Computed values

| formula | case | functional | remark | result |
|---|---|---|---|---|
| porous organosilicate glass (SiCOH) with two methyl groups to three Si (modelled as Si27C18O45H54) | one Ar atom, at one cell's bottleneck, centred 2.94 Å from the nearest atom of the undisturbed glass, closest contact Ar to H 2.98 Å, at the transition state | r2SCAN+rVV10 | the glass is a bond-switching model | harmonic wavenumber of the guest with the glass held still (highest mode) 30 cm-1 |
| HfO<sub>2</sub> in non-crystalline form | one H2O molecule, static geometry at the minimum-energy site of one simulation cell, centre 2.21 Å from the closest atom of the guest-free glass, closest contact H···O = 1.47 Å | r2SCAN+rVV10 | a learned potential made the glass; bonds of the glass change; for the intact gas, which may also react with the glass | harmonic wavenumber of the guest with the glass held still (7th highest mode) 410 cm-1; harmonic wavenumber of the guest with the glass held still (8th highest mode) 340 cm-1; harmonic wavenumber of the guest with the glass held still (9th highest mode) 280 cm-1 |
| organosilicate glass (SiCOH) with one methyl group to three Si (modelled as Si30C10O55H30) | one Cl2 molecule, at one cell's lowest site, centred 2.51 Å from the nearest atom of the undisturbed glass, closest contact Cl to H 2.92 Å, at rest | r2SCAN+rVV10 | the glass is a bond-switching model | harmonic wavenumber of the guest with the glass held still (highest mode) 550 cm-1; harmonic wavenumber of the guest with the glass held still (2nd highest mode) 80 cm-1; harmonic wavenumber of the guest with the glass held still (3rd highest mode) 70 cm-1; harmonic wavenumber of the guest with the glass held still (4th highest mode) 60 cm-1; harmonic wavenumber of the guest with the glass held still (5th highest mode) 60 cm-1; harmonic wavenumber of the guest with the glass held still (6th highest mode) 30 cm-1 |
| amorphous organosilicate dielectric (SiCOH) containing one -CH3 group per silicon atom (simulated as Si<sub>22</sub>C<sub>22</sub>O<sub>33</sub>H<sub>66</sub>) | one CH4 molecule, most favorable site in one cell, center to nearest glass atom 2.64 Å before insertion, shortest contact after insertion 2.31 Å for H–H, no thermal motion | r2SCAN+rVV10 | the glass is a bond-switching model | harmonic wavenumber of the guest with the glass held still (7th highest mode) 1330 cm-1; harmonic wavenumber of the guest with the glass held still (8th highest mode) 1310 cm-1; harmonic wavenumber of the guest with the glass held still (9th highest mode) 1310 cm-1; harmonic wavenumber of the guest with the glass held still (10th highest mode) 260 cm-1; harmonic wavenumber of the guest with the glass held still (11th highest mode) 220 cm-1; harmonic wavenumber of the guest with the glass held still (12th highest mode) 160 cm-1 |
| hydrogenated a-Si containing 10 atomic percent hydrogen (represented by H<sub>12</sub>Si<sub>108</sub>) | one NH3 molecule, at one cell's bottleneck, in a ring of 17 Si atoms, centred 0.81 Å from the nearest atom of the undisturbed glass, closest contact H to H 1.64 Å, at the transition state | r2SCAN+rVV10 | a learned potential made the glass; for the intact gas, which may also react with the glass | harmonic wavenumber of the guest with the glass held still (highest mode) 3440 cm-1; harmonic wavenumber of the guest with the glass held still (2nd highest mode) 3370 cm-1; harmonic wavenumber of the guest with the glass held still (3rd highest mode) 3260 cm-1; harmonic wavenumber of the guest with the glass held still (4th highest mode) 1600 cm-1; harmonic wavenumber of the guest with the glass held still (5th highest mode) 1560 cm-1; harmonic wavenumber of the guest with the glass held still (6th highest mode) 1300 cm-1 |
| densified glassy SiO<sub>2</sub> | one NH3 molecule, saddle-point configuration at one amorphous cell's Si8O8 ring bottleneck, nearest atom 1.74 Å from the center in the gas-free matrix, minimum penetrant–matrix distance H–O 1.82 Å | r2SCAN+rVV10 | the glass is a bond-switching model; one of the path's saddles is unconfirmed, so the barrier may be too low; a lower path may be missing | harmonic wavenumber of the guest with the glass held still (highest mode) 3550 cm-1; harmonic wavenumber of the guest with the glass held still (2nd highest mode) 3480 cm-1; harmonic wavenumber of the guest with the glass held still (3rd highest mode) 3400 cm-1; harmonic wavenumber of the guest with the glass held still (4th highest mode) 1630 cm-1; harmonic wavenumber of the guest with the glass held still (5th highest mode) 1610 cm-1; harmonic wavenumber of the guest with the glass held still (6th highest mode) 1370 cm-1 |
| hydrogenated amorphous silicon carbide (SiC:H) with 42% H (modelled as Si40C44H60) | one He atom, at one cell's bottleneck, in a ring of 14 Si and 14 C atoms, centred 1.23 Å from the nearest atom of the undisturbed glass, closest contact He to H 1.78 Å, at the transition state | r2SCAN+rVV10 | the glass is a bond-switching model | harmonic wavenumber of the guest with the glass held still (highest mode) 440 cm-1; harmonic wavenumber of the guest with the glass held still (2nd highest mode) 410 cm-1 |
| Si<sub>4</sub>O<sub>5</sub>N<sub>2</sub> in non-crystalline form | one Ar atom, static geometry at the minimum-energy site of one simulation cell, centre 3.15 Å from the closest atom of the guest-free glass, closest contact Ar···O = 3.17 Å | r2SCAN+rVV10 | a learned potential made the glass | harmonic wavenumber of the guest with the glass held still (highest mode) 80 cm-1; harmonic wavenumber of the guest with the glass held still (2nd highest mode) 70 cm-1; harmonic wavenumber of the guest with the glass held still (3rd highest mode) 50 cm-1 |
| amorphous SiCN:H with a hydrogen content of 21 at.% (simulation cell Si<sub>46</sub>N<sub>32</sub>C<sub>26</sub>H<sub>28</sub>) | one Ar atom, static geometry at the minimum-energy site of one simulation cell, centre 2.54 Å from the closest atom of the guest-free glass, closest contact Ar···H = 2.57 Å | r2SCAN+rVV10 | the glass is a bond-switching model | harmonic wavenumber of the guest with the glass held still (highest mode) 80 cm-1; harmonic wavenumber of the guest with the glass held still (2nd highest mode) 60 cm-1; harmonic wavenumber of the guest with the glass held still (3rd highest mode) 30 cm-1 |
| amorphous phosphosilicate with a 1:8 phosphorus-to-silicon atom ratio (represented by Si<sub>32</sub>P<sub>4</sub>O<sub>74</sub>) | one Xe atom, static geometry at the minimum-energy site of one simulation cell, centre 2.72 Å from the closest atom of the guest-free glass, closest contact Xe···O = 2.98 Å | r2SCAN+rVV10 | the glass is a bond-switching model | harmonic wavenumber of the guest with the glass held still (highest mode) 110 cm-1; harmonic wavenumber of the guest with the glass held still (2nd highest mode) 70 cm-1; harmonic wavenumber of the guest with the glass held still (3rd highest mode) 40 cm-1 |
| Si<sub>40</sub>O<sub>40</sub>N<sub>18</sub>C<sub>10</sub>H<sub>14</sub> model of amorphous SiOCN with 11 at.% hydrogen | one HF molecule, static geometry at the minimum-energy site of one simulation cell, centre 2.18 Å from the closest atom of the guest-free glass, closest contact H···O = 1.50 Å | r2SCAN+rVV10 | the glass is a bond-switching model; for the intact gas, which may also react with the glass | harmonic wavenumber of the guest with the glass held still (highest mode) 2980 cm-1; harmonic wavenumber of the guest with the glass held still (2nd highest mode) 940 cm-1; harmonic wavenumber of the guest with the glass held still (3rd highest mode) 900 cm-1; harmonic wavenumber of the guest with the glass held still (4th highest mode) 250 cm-1; harmonic wavenumber of the guest with the glass held still (5th highest mode) 120 cm-1; harmonic wavenumber of the guest with the glass held still (6th highest mode) 60 cm-1 |
| amorphous silicon oxycarbide with 9% C and no H (modelled as Si42C10O64) | one Ar atom, at one cell's lowest site, centred 3.45 Å from the nearest atom of the undisturbed glass, closest contact Ar to O 3.45 Å, at rest | r2SCAN+rVV10 | the glass is a bond-switching model | harmonic wavenumber of the guest with the glass held still (highest mode) 50 cm-1; harmonic wavenumber of the guest with the glass held still (2nd highest mode) 30 cm-1 |
| borophosphosilicate glass with three B and two P to 14 Si (modelled as Si28B6P4O75) | one Kr atom, at one cell's lowest site, centred 3.06 Å from the nearest atom of the undisturbed glass, closest contact Kr to O 3.18 Å, at rest | r2SCAN+rVV10 | the glass is a bond-switching model | harmonic wavenumber of the guest with the glass held still (highest mode) 80 cm-1; harmonic wavenumber of the guest with the glass held still (2nd highest mode) 30 cm-1; harmonic wavenumber of the guest with the glass held still (3rd highest mode) 20 cm-1 |
| hydrogenated amorphous carbon (a-C:H) with 36% H (modelled as C96H54) | one He atom, at one cell's bottleneck, centred 1.75 Å from the nearest atom of the undisturbed glass, closest contact He to H 1.84 Å, at the transition state | r2SCAN+rVV10 | the glass is a bond-switching model | harmonic wavenumber of the guest with the glass held still (highest mode) 470 cm-1; harmonic wavenumber of the guest with the glass held still (2nd highest mode) 190 cm-1 |
| bridged organosilica glass (SiCOH) with 25% CH<sub>2</sub> and 75% O bridges (simulated as Si<sub>32</sub>C<sub>16</sub>O<sub>48</sub>H<sub>32</sub>) | one CO molecule, saddle-point configuration at one amorphous cell's Si7O7 ring bottleneck, nearest atom 2.46 Å from the center in the gas-free matrix, minimum penetrant–matrix distance C–O 2.69 Å | r2SCAN+rVV10 | the glass is a bond-switching model | harmonic wavenumber of the guest with the glass held still (highest mode) 2150 cm-1; harmonic wavenumber of the guest with the glass held still (2nd highest mode) 280 cm-1; harmonic wavenumber of the guest with the glass held still (3rd highest mode) 220 cm-1; harmonic wavenumber of the guest with the glass held still (4th highest mode) 180 cm-1; harmonic wavenumber of the guest with the glass held still (5th highest mode) 170 cm-1 |
| Si<sub>44</sub>N<sub>62</sub>H<sub>26</sub> model of a-SiN:H with 20% hydrogen content | one CO2 molecule, static geometry at the minimum-energy site of one simulation cell, centre 1.85 Å from the closest atom of the guest-free glass, closest contact O···H = 2.11 Å | r2SCAN+rVV10 | the glass is a bond-switching model; for the intact gas, which may also react with the glass | harmonic wavenumber of the guest with the glass held still (highest mode) 2410 cm-1; harmonic wavenumber of the guest with the glass held still (2nd highest mode) 1350 cm-1; harmonic wavenumber of the guest with the glass held still (3rd highest mode) 610 cm-1; harmonic wavenumber of the guest with the glass held still (4th highest mode) 460 cm-1; harmonic wavenumber of the guest with the glass held still (5th highest mode) 270 cm-1; harmonic wavenumber of the guest with the glass held still (6th highest mode) 220 cm-1 |
| a-BN (sp²) | one Kr atom, static geometry at the minimum-energy site of one simulation cell, centre 3.13 Å from the closest atom of the guest-free glass, closest contact Kr···B = 3.16 Å | r2SCAN+rVV10 | the glass is a bond-switching model | harmonic wavenumber of the guest with the glass held still (highest mode) 90 cm-1; harmonic wavenumber of the guest with the glass held still (2nd highest mode) 70 cm-1; harmonic wavenumber of the guest with the glass held still (3rd highest mode) 30 cm-1 |